Simulation summary

r²SCAN+rVV10 run on palladium phosphide sulfide [#13] finished: total magnetic moment per atom = 0.00 μ_B/atom
r²SCAN+rVV10 run on chromium disulfide [#136] finished: total magnetic moment per atom = 0.67 μ_B/atom
r2SCAN run on Na3Au3Bi2 [#164] finished: total magnetic moment per atom = 0.00 μ_B/atom
r²SCAN+rVV10 run on BaTaO2N [Pmc21] finished: total magnetic moment per atom = 0.00 μ_B/atom